formula	symmetry	system	theory	remark	result
O1 Zn1	-	Sr on the Zn site (Sr_Zn), neutral	HSE06 (partly with r²SCAN force constants) + T-matrix	not checked against measurements	lowest phonon scattering resonance frequency (sharp or broad) from phase-shift analysis 2.0 THz
amorphous Ga-Zn oxide (Ga:Zn = 5:1)	-	Ga atom (bonded to 5 O; 3.56 Å from the defect) at interstitial H (charge +1; as a hydroxyl; nearest metals Ga at 2.3 Å, Ga at 2.8 Å, Ga at 2.9 Å, Zn at 2.9 Å and Ga at 3.1 Å)	DFT-r2SCAN	such values missed their lab check; a learned potential made the glass	⁷¹Ga quadrupole coupling C_Q (eQV_zz/h) 24.8 MHz; EFG asymmetry parameter η 0.16
Si(100)-(2×1), with one H on each dimer atom, then modified (H replaced by I: 3.4 per nm²)	-	recoil ejection of I from the surface, kick along the outward normal to the I atom, which has 1 I-Si bond to the surface and is outermost, 1.18 nm² cell at 0 K, one trajectory after a recoil of 4.355 eV	r²SCAN molecular dynamics	-	mag. moment on the I (atomic spheres, 20.59 fs) 0.00 μ_B; mag. moment on the I (atomic spheres, 42.59 fs) 0.00 μ_B; mag. moment on the I (atomic spheres, 71.19 fs) 0.00 μ_B; mag. moment on the I (atomic spheres, 106.39 fs) 0.00 μ_B; mag. moment on the I (atomic spheres, 152.59 fs) 0.40 μ_B
gas-phase protolysis SiH(N(CH3)2)3 + HCl → SiCl(N(CH3)2)3 + H2	-	-	transition-state theory with Eckart tunneling on ωB97M-V//ωB97X-D3(BJ)	this method missed its lab check on rates	base-10 logarithm of the high-pressure-limit probability of reaction per collision at 100 °C -19.7; base-10 logarithm of the high-pressure-limit probability of reaction per collision at 200 °C -16.4; base-10 logarithm of the high-pressure-limit probability of reaction per collision at 300 °C -14.2; base-10 logarithm of the high-pressure-limit probability of reaction per collision at 400 °C -12.6
4H-SiC	P63mc	Al on Si's site next to B on Si's site, 4H polytype, charge -1, spin 1/2, on the hexagonal site of Si and the quasi-cubic site of Si, about Cs symmetry, nucleus: Si with 4 C at 1.85 to 1.90 Å, 1.86 Å from the atom with the most spin, mean of 2 alike	DFT-HSE06	the isotropic part lacks core polarization	isotropic hyperfine constant a(²⁹Si) 28.2 MHz; ²⁹Si anisotropic hyperfine parameter b (with A∥ = a + 2b) 0.66 MHz
acetic acid adsorbed on β-Si3N4(0001) with 6.0 Si-H and 6.0 NH per nm²	-	coverage 0.67 per nm², intact	r²SCAN+rVV10	not checked against measurements	adsorption energy (negative if bound) -0.56 eV
substrate-free film of 7 cation layers cut parallel to (0001) from a wurtzite-type ZnO crystal (P63mc)	-	2×2 cell, with 2 × (OH⁻ added on the positive face and H⁺ added on the negative face), doped with 1 Ga for Zn and 1 N for O per 36 Å² cell, dopants in the middle layers	one-shot HSE06 on r²SCAN+rVV10 orbitals and geometries	not checked against measurements; sensitive to the arrangement of H; the k-mesh can miss a band edge	ionization potential of the positively poled surface 4.75 eV; ionization energy of the negative polar surface 5.40 eV; electron affinity χ of the positively poled surface 2.55 eV; electron affinity of the negative polar surface 3.20 eV; calculated band-gap energy (counting any surface states) 2.20 eV
clean (0001)-oriented ruthenium surface	-	one impact of a neutral 5 eV H atom, incident along the normal, on a line that passes 0.77 Å from Ru at the top and 1.30 Å from Ru 2.0 Å below the top, slab at 0 K, depths below the host's highest atom, negative above it	r²SCAN molecular dynamics	one trajectory, not a mean; leaves out the loss to the electrons, which may be larger	depth of the projectile at t = 11.6 fs -0.72 Å; depth of the projectile at t = 15 fs -1.12 Å; depth of the projectile at t = 18.4 fs -1.86 Å; depth of the projectile at t = 24.1 fs -2.82 Å; depth of the projectile at t = 28.1 fs -3.32 Å
[Ti(C2H5NO2)(OH)(H2O)4]2+ cation in aqueous media	-	octahedral, doublet, ligand bound by 1 carboxyl O, protonated at amine N; ligand, in any protonation state: glycinate	B3LYP-D4/C-PCM with no outer waters	-	highest ν_harm 3827 cm⁻¹
gas-phase dissociative ionization e⁻ + Rh(NMe2)2 → Rh(NMe2) + NMe2⁺ (rearranged) + 2 e⁻	-	-	r²SCAN-D4//ωB97X-D3(BJ)	not checked against measurements	thermochemical onset at 0 K 8.73 eV
Ga1 N1	-	B–Fe defect pair (B_Ga–Fe_Ga), charge 0, spin 5/2, about C1 symmetry, nucleus: Fe with 4 N at 1.95 to 2.02 Å, part of the defect and with the most spin	PBEsol on HSE06 geometries	-	net unpaired spin inside the atomic Voronoi polyhedron 3.832 electrons
As1 Ga1	-	As–Zn defect pair (As_Ga–Zn_Ga), in its lowest form at each charge	DFT-HSE06	-	change in defect formation energy at -1.5% volumetric strain under hydrostatic deformation, charge state -1, Fermi level at the VBM 69 meV; change in defect formation energy at +1.5% volumetric strain under hydrostatic deformation, charge state -1, Fermi level at the VBM -69 meV; E_f(ε) − E_f(0) for charge state q = -1 with EF at the VBM, biaxial strain ε = -2% in the (001) plane, most favorable orientation -8 meV; E_f(ε) − E_f(0) for charge state q = -1 with EF at the VBM, biaxial strain ε = +2% in the (001) plane, most favorable orientation -268 meV; strain-induced shift in formation energy for the lowest-energy defect orientation, uniaxial stress along [110], -1% strain, q = -1, EF = E_VBM -58 meV; strain-induced shift in formation energy for the lowest-energy defect orientation, uniaxial stress along [110], +1% strain, q = -1, EF = E_VBM -86 meV
m-HfO2	-	interstitial Rh atom (Rh_i), charge +2, spin 1/2, about Ci symmetry, nucleus: O with 4 Hf at 2.18 to 2.28 Å, 2.61 Å from the atom with the most spin, mean of 2 alike	PBEsol on HSE06 geometries	the sign means little, as η is near 1	¹⁷O NQCC -2.05 MHz
Al1 Ni3	Pm-3m	bound He–vacancy pair, with the vacancy on the Ni site,, He next to 4 Al and 8 Ni, including the vacancy's formation, He taken from He gas, removed Ni referred to the pure element	r²SCAN+rVV10 on rescaled r²SCAN geometries	not checked against measurements; run without spin, though r2SCAN would give the crystal moments	E_sol (no ZPE) 3.81 eV; solution energy including r2SCAN zero-point energy 3.90 eV
(101)-oriented α-cristobalite SiO2 with a single-silanol surface concentration of 4.9 × 10¹⁴ cm⁻²	-	Sb atom (in ClHSSb; bonded to Cl and S, and to O of the surface) of the adsorbed product of the step O-SbCl2* + H2S → O-SbCl(SH)* + HCl (earlier: SbCl3 binds at O-H and loses Cl as HCl), coverage 0.61 per nm²	r²SCAN ΔSCF on r²SCAN+rVV10 geometries	its lab check passed, but had no case like this; its calibration, in a metal, may not carry over; the product may have lower forms; less sure, as electrons probably drifted into a level that the hole pulls down	Sb 3d5/2 core ionization energy (relative to the vacuum level of the surface with no adsorbate, calibrated using one experimental peak) 536.41 eV
Ge2O≡Si• center near the interface of HfO2/SiO2 with Si0.75Ge0.25(001) coherently strained to Si	-	0.4 Å into the Si0.75Ge0.25 from interface 4, the lower (001) face of Si0.75Ge0.25 against SiO2, total charge +1, reaction: Si-H → H in one of that atom's back bonds	DFT-r2SCAN	one path at one site in one model; a carrier stays in the bands, so the reacting atoms have another charge; only H's modes are counted; the same calculation in HSE06 missed its lab check	zero-point energy contribution to the forward reaction barrier for hydrogen (¹H) -0.057 eV; ΔZPE of the forward barrier for D -0.040 eV; zero-point shift of the backward barrier, protium -0.028 eV; zero-point correction to the reverse barrier with deuterium -0.020 eV; zero-point energy correction to the reaction energy, with hydrogen -0.029 eV; zero-point energy correction to the reaction energy, with deuterium -0.021 eV
α-PbO2-type polymorph of TiO2 with 1 Sb-for-Ti and 1 N-for-O substitutions in 16 f.u.	-	lowest arrangement found, stress-free	DFT (LDA)	the same calculation in r2SCAN+rVV10 missed its lab check; these methods wrongly put other TiO2 phases below rutile; the α-PbO2-type cell's phonons weren't tested	ΔE vs. rutile -29.9 meV per formula unit
substitutional Fe on the Mo site next to Se vacancy in freestanding 2H-MoSe2 monolayer	-	-	r²SCAN+rVV10	-	lowest-energy charge state for a mid-gap Fermi level 0.00 e
bare (110)-oriented tantalum surface	-	ordered monolayer of the carboxylic acid C13H10O2 (R-COOH → RCOO* + ½ H2, R = biphenyl-4-yl), 4.35 molecules per nm², 2 per cell	rev-vdW-DF2	not checked against measurements	work function of the bare surface 4.98 eV
F-43m GaAs host with calcium incorporated at 3.12% of the gallium lattice positions (6.9×10²⁰ cm⁻³)	-	periodic array of neutral dopants, at the undoped r2SCAN lattice, no spin-orbit coupling	HSE06 on r²SCAN geometries	not checked against measurements	energy separation of the L valley from the lowest conduction band minimum in the undoped crystal 0.411 eV; change in L-valley energy upon doping, measured from the conduction band edge 0.014 eV
Mg-doped antipolar orthorhombic Pbca Hf0.5Zr0.5O2 with 3.12% Mg on the cation sites and 1.56% charge-compensating O vacancies on the O sites	-	clamped to the polar phase's (001) plane at +1% biaxial strain, in its own lowest orientation, one quasi-random Zr16Hf15MgO63 cell	HSE06 on r²SCAN+rVV10 geometries	not checked against measurements	calculated band-gap energy (counting any defect levels) 5.46 eV
clean (001) face of TiSi2 in the C54 structure	-	surface Ti atom (bonded to H and 8 Si, and to Si of the adsorbate; level with the adsorbate-free surface's top heavy atom) beside intact adsorbed SiH2, coverage 0.64 per nm²	r²SCAN+rVV10	the thin slab distorts; the surface is metastable, as it has a lower form	bonded Ti–H distance 1.93 Å; minimum Ti–Si bond length 2.55 Å; largest bond length d(Ti–Si) 3.06 Å; surface–adsorbate Ti–Si bond length 2.65 Å
S at an O vacancy near the interface of SiO2 with Si-strained Si0.75Ge0.25(001)	-	0.3 Å into the Si0.75Ge0.25 from interface 1	DFT-HSE06	one site in one model; shallow levels aren't counted	stable charge state for EF from EV to EC in Si0.75Ge0.25 0.00 e
bare anatase TiO2(001)	-	etch step NF3(g) → 2 F (each on 1 Ti) + NF (on 1 O), with the surface's Ti-O and Ti-O parted (NF3 breaking its N-F bond), 1.28 nm² cell	RPBE//r²SCAN+rVV10	not checked against measurements; the surface is metastable, as it has a lower form	ΔE‡ relative to the adsorbed state 0.34 eV; transition-state energy vs. reactants at infinite separation 0.57 eV; Eb,rev 5.04 eV; overall barrier (largest rise from any state to a later one) 0.57 eV
sapphire (Al2O3)	-	Mg–N defect pair (Mg_Al–N_O), charge +1, spin 1/2, about C1 symmetry, nucleus: Al with 5 O at 1.86 to 1.96 Å and 1 N at 2.06 Å, 2.06 Å from the atom with the most spin	DFT-HSE06	the isotropic part lacks core polarization	smallest-magnitude principal value of the ²⁷Al hyperfine tensor -14.4 MHz; principal ²⁷Al hyperfine coupling of second-largest magnitude -18.1 MHz; largest-magnitude principal value of the ²⁷Al hyperfine tensor -18.5 MHz
S substituting for Co at the coincidence interface of Si-terminated CoSi2(111) with N-terminated wurtzite AlN(000-1)	-	one solute atom per 1.10 nm², matched at 9:13 surface cells, rotated by 13.9°, AlN strained by 0.7% and 0.7%	RPBE	not checked against measurements; an idealized interface, with no sites tried inside the AlN; the solute relaxes over 1 Å off that site	segregation energy at the most stable site, relative to a substitutional site in bulk CoSi2 (negative = favorable segregation) -0.73 eV
non-crystalline In-Ga oxide of metal composition In:Ga = 2:1	-	O atom (bonded to 3 In and 1 Ga at 1.88 to 2.34 Å), defect-free, quenched sample 4	DFT-r2SCAN	such values missed their lab check; a learned potential made the glass	nuclear quadrupole coupling constant C_Q of ¹⁷O -2.58 MHz; EFG asymmetry parameter η 0.61
beta-Ga2O3	C2/m	vacancy of Ga next to interstitial H, on the Ga site with 4 O neighbours at a mean 1.84 Å, net spin 1 μB at charge -1 and 0 μB at charge -2, in a metastable form at charge -1	DFT-r2SCAN	-	generalized coordinate change ΔQ, charge states -1/-2 2.07 amu^½ Å; largest atomic displacement between the -1 and -2 charge states 0.12 Å
amorphous In-Ga-Zn oxide (In:Ga:Zn = 3:2:1)	-	Zn atom (bonded to 4 O at 1.93 to 2.02 Å) (the lower in coupling of 2 such), defect-free, quenched sample 7	DFT-r2SCAN	such values missed their lab check; a learned potential made the glass	nuclear quadrupole coupling constant C_Q of ⁶⁷Zn 18.6 MHz; EFG asymmetry parameter η 0.26
KTaO3 with the perovskite structure	-	(110) film at +2% biaxial strain, space group Cmm2, pseudocubic axes a ≤ b	r²SCAN+rVV10	this method missed its lab check; the cell is polar, so this may be a frozen ferroelectric's response; r2SCAN+rVV10 missed a lab check of how strain shifts anatase's soft mode; the soft mode is very sensitive to the pseudopotentials	soft-mode frequency ωs in the a direction 82 cm⁻¹; soft-mode frequency ωs in the b direction 82 cm⁻¹; polar soft-mode frequency ωSM along c 216 cm⁻¹; fractional soft-mode contribution to ε_ion along a 0.60; ratio of the soft-mode dielectric strength to the ionic permittivity along b 0.60; soft-mode fraction of the ionic dielectric tensor component ε_ion,cc 0.89
AlSb:Mg (F-43m, [Mg] = 1.1×10²¹ cm⁻³, 6.25% of the Al sublattice)	-	periodic array of neutral dopants, at the undoped r2SCAN+rVV10 lattice, no spin-orbit coupling	HSE06 on r²SCAN geometries	not checked against measurements	host-core-aligned shift of the valence band maximum (VBM) with doping 0.106 eV; Bloch spectral weight of the VB edge 96 %; atom-projected weight of Mg at the valence band edge EV 0.7 %; ΔEC on doping (host-core aligned) 0.070 eV; unfolded spectral weight of the conduction band minimum 98 %; Mg character of the CBM 0.8 %
tetragonal BaTiO3	P4mm	Sc on the Ba site (Sc_Ba)	HSE06 + a hydrogenic model with r²SCAN's band mass	the perfect host is probably unstable at 0 K; less sure for a partly filled d or f shell; the host's gap is unsure; this method missed its lab check	(+/0) donor level above the valence band 3.35 eV; (+/0) donor level below the conduction band 0.00 eV